the transition state for diffusion of N into the Ir(111) surface, the most weakly bound atom of an adsorbed layer of 10.3 N atoms/nm² (6 per cell), with the others left on the surface, between its most stable site on the surface and that up to 2.15 Å deep by rev-vdW-DF2 → largest displacement of a host atom (in the cell, from all its N atoms together) 0.96 Å, strain energy of the host lattice (in the cell, from all its N atoms together) 2.94 eV
anion-doped polar o-HfO₂ with 3.12% of the anion sites occupied by N and 1.56% of the O sites vacant as charge compensation, fully relaxed Hf₃₂O₆₁N₂ supercell by DFT (LDA) (remark: not checked against measurements) → Hill bulk modulus 240 GPa, Hill shear modulus 115 GPa
H2S adsorbed on α-cristobalite SiO2(101) with 4.9 Si-H per nm², coverage 0.61 per nm², intact by rev-vdW-DF2//r2SCAN+rVV10 (remark: not checked against measurements) → adsorption energy (negative if bound) -0.19 eV
wurtzite GaN with Ca on 8.33% of the cation sites and Ti on 8.33% of the cation sites, stress-free, one quasi-random Ga40Ca4Ti4N48 cell, lowest unconstrained path found for polarization reversal in 48 formula units by HSE06 on r2SCAN+rVV10 geometries (remark: not checked against measurements) → switching barrier 83.6 meV per formula unit
the gas-phase reaction SiH3N(C(CH3)(NCH(CH3)2))(CH(CH3)2) → SiH3N(C(CH3)(NCHCH3))(CH(CH3)2) + CH3 by ωB97M-V//PBE0-D3(BJ) (remark: not checked against measurements) → reaction enthalpy at 298 K 318.1 kJ/mol
an isolated pair of neutral In and Au atoms, lowest electronic state found, the interaction energy over the bare nuclei's repulsion by scalar-relativistic r2SCAN (remark: not checked against measurements) → screening function (0.9 Å apart) 0.00803, screening function (1 Å apart) 0.00568, screening function (1.1 Å apart) 0.00403, screening function (1.2 Å apart) 0.00287, screening function (1.3 Å apart) 0.00203, screening function (1.4 Å apart) 0.00141
Pb₃Ca₅ in P6₃/mcm, r2SCAN lattice parameters and atomic positions by r2SCAN + Boltzmann transport with a constant mean free path (remark: not checked against measurements) → transverse orbital magnetoresistance Δρ/ρ (averaged over three axes, with field times mean free path at 100 T nm) 2.7 %, transverse orbital magnetoresistance Δρ/ρ (averaged over three axes, with field times mean free path at 1000 T nm) 57 %, longitudinal orbital magnetoresistance Δρ/ρ (averaged over three axes, with field times mean free path at 100 T nm) 1.1 %, longitudinal orbital magnetoresistance Δρ/ρ (averaged over three axes, with field times mean free path at 1000 T nm) 12 %
CH₄ on clean In₀.₅Ga₀.₅As(110), molecularly adsorbed at 0.69 per nm² by r2SCAN+rVV10 (remark: the alloy is an ordered stand-in) → net Bader charge on the adsorbate -0.02 e, vacuum level shift on adsorption -0.12 eV
clean Si0.75Ge0.25(001)-2×1, reaction AsH3(g) → AsH2* + H* (dissociative adsorption) at the two atoms of one dimer (bare Si and bare Si), 2.41 nm² cell by rev-vdW-DF2//r2SCAN+rVV10 (remark: r2SCAN+rVV10 missed its lab check on barriers; one random arrangement of the alloy) → activation barrier (from the adsorbed state) 0.59 eV, transition-state energy (relative to the separated reactants) -0.24 eV, reverse barrier 1.98 eV
amorphous indium gallium zinc oxide with an atomic ratio of In:Ga:Zn = 4:1:1, O atom (bonded to 4 In; 3.12 Å from the defect) at an O vacancy holding one H (charge -1; as H on metal; the missing O was bonded to 4 In; nearest metals Ga at 1.7 Å, In at 1.7 Å, In at 1.8 Å, In at 3.2 Å and Zn at 3.6 Å) by LAK on r2SCAN geometries (remark: such values missed their lab check; a learned potential made the glass; it may ionize in a larger cell; metals trap two of the electrons, and in HSE06 such forms are almost never as stable as charge +1) → quadrupole coupling C_Q of ¹⁷O 1.63 MHz
single chlorine adatom on a bare AlN(101̄0) surface by transition-state theory on PBEsol with r2SCAN+rVV10's prefactor (remark: the same calculation in r2SCAN+rVV10 missed its lab check on barriers) → rate per path of hopping in the second easiest direction (25 °C) 2.2e-13 s⁻¹, rate per path of hopping in the second easiest direction (100 °C) 2.8e-08 s⁻¹, rate per path of hopping in the second easiest direction (250 °C) 0.018 s⁻¹, rate per path of hopping in the second easiest direction (400 °C) 31 s⁻¹
PF₃-precovered (1.8 nm⁻²), Si-terminated CoSi₂(111) with adsorbed SiH₃, simulation cell of 1.12 nm² in the surface plane by rev-vdW-DF2 (remark: this method missed its lab check on clean surfaces) → formation energy (against SiH4(g) and H2(g)) -0.83 eV, change in adsorption energy from the clean surface (positive if weaker) 0.05 eV
Zr (zirconium) in P6₃/mmc, Se replacing Zr at the I2 fault, (0001) plane, by DFT-r2SCAN (remark: not checked against measurements) → segregation energy (on the site nearest the fault plane, negative if bound) -0.550 eV
CO₂ adsorbate on hydroxylated rutile SnO₂(110) with surface densities of 4.7 nm⁻² terminal OH and 4.7 nm⁻² bridging OH, molecularly adsorbed at 0.78 per nm² by r2SCAN+rVV10 (remark: not checked against measurements; depends on the slab's thickness) → adsorption energy (negative if bound) -0.32 eV
one H atom captured in an O vacancy in a-InGaZnO_x (In:Ga:Zn = 1:4:1), per-site values, averaged by DFT-HSE06 (remark: a learned potential made the glass; not checked against measurements; the RPA puts such levels lower in energy; some of its traps are shallow in r2SCAN, and may ionise in a larger cell) → transition level below conduction band (+1/-1) -0.51 eV, transition level below conduction band (+1/-1, after any downhill hop at each charge) -0.58 eV
F-43m InAs containing 2.8×10²⁰ cm⁻³ of Be_In defects (1.56% of In sites), periodic doping, neutral charge state, lattice vectors held at pristine r2SCAN+rVV10 values, SOC off by DFT-r2SCAN (remark: the same calculation in HSE06 missed its lab check) → theoretical change in the band gap on doping (between the host-like band edges) 0.019 eV